First-principles data

We ran r2SCAN+rVV10 on the reaction Hf-O + H2 → Hf-H + H-O of one molecule with one Hf-O bond in amorphous phase of HfAl₂O₅ (at one 2.07 Å bond picked for a low product, with the attacked Hf bonded to 7 O, and the leaving O to 2 Al and 1 Hf at angles of 103° and 104° to the bond, in the product) (remark: a learned potential made the glass; other bonds change too; the attacked bond doesn't fully break) and found that its separation between the Hf under attack and the departing O is 2.08 Å, its separation between the Hf under attack and the incoming molecule's attacking H is 1.89 Å, its r(attacking H···transferred H) is 2.51 Å and its leaving O–transferred H separation is 0.99 Å. We ran PBEsol on HSE06 geometries on the Zn_{Ga}–Mg_{Ga} center in monoclinic gallium sesquioxide (charge -1, spin 1/2, on the Ga site with 4 O at a mean 1.84 Å and the Ga site with 6 O at a mean 2.00 Å, about C1 symmetry, nucleus: Ga with 6 O at 1.94 to 2.10 Å, 3.4 Å from the atom with the most spin) and found that its e²qQ/h for ⁶⁹Ga is -12.6 MHz and its Voronoi spin population of the atom is -0.001 electrons. When boundary diffusion of H in hcp Ti along the (101̄1)[12̄10] symmetric tilt boundary is calculated with RPBE (remark: the same calculation in r2SCAN missed its lab check), the migration activation energy Em of the H interstitial along [12̄10] is 0.37 eV and the migration activation energy Em of the H interstitial along [101̄2̄] is 0.51 eV. We ran rev-vdW-DF2 on Ta on W's site in free-standing monolayer WSe2 (2H) under 4% biaxial tension and found that its ground-state charge for electron chemical potential at midgap is -1 e.